[SevenNet-0 (machine-learned potential)] ordered Ta0.5Nb0.5N (Pc): transverse speed of sound in a polycrystal = 3.595 km/s, elastic Debye temperature = 537.2 K
[PBEsol] ZrTiH2 (Pmmm), W substituting for Ti, 1 in 8: substitution energy = 1.4 eV
[vdW-DF-cx] Sb2Se2SnTe2 (R3m), isolated sheet, 2-layer (remark: doubtful): work function = 4.2 eV
[MACE-MPA-0 (machine-learned potential)] ordered TiGe0.5Si1.5 (100) surface (C2), 4.2 Å thick film: surface energy = 1.4 J/m2
[PET-MAD-S 1.6 (machine-learned potential)] titanium (Cmmm), point defect Hf_Ti (14-fold site), doped at 1 in 36, biaxially strained by +3% in the (10-10) plane: substitution energy = 0.0 eV
[LDA] W2ZrMoTe8 (Pm): density of states within about 0.4 eV of the Fermi level = 0.423 states/eV per atom
[HSE06] diantimony trisulfide (Pnma), isolated sheet, 2-layer: ionization potential = 5.7 eV
[PET-MAD-S 1.6 (machine-learned potential)] MgPbSeTe (11-20) surface (R3m), 8.5 Å thick film: surface energy = 0.3 J/m2
[HSE06@PBE] stannic sulfide (I-42d): computed smallest direct gap = 2.784 eV [observed: SnS2 (CdI2 type, P-3m1): smallest direct gap 2.88 eV (single crystal, forbidden direct transitions, optical absorption)]
[r2SCAN+rVV10] Ga2InSSe2 (Cm), isolated sheet, 2-layer: electron effective mass = 0.18 m_e
[r2SCAN] Co2HfNi2Si4Zr (C2/m): mean distance from Hf to its 16 nearest neighbours = 2.956 Å, mean distance from Zr to its 16 nearest neighbours = 2.956 Å
[PBE] lanthanum copper oxyselenide (100) surface (P4/nmm), 4.0 Å thick film: electron affinity = 2.8 eV